| formula | space group | method | remark | energy relative to the composition-weighted average of SnS and SnSe in their Cmc21 forms [meV/atom] |
|---|---|---|---|---|
| ordered SnSe₀.₈₇₅S₀.₁₂₅ | P1 | PET-OMAD-S (machine-learned potential) | doubtful: it includes the strain energy of another functional's geometry | 2.018 |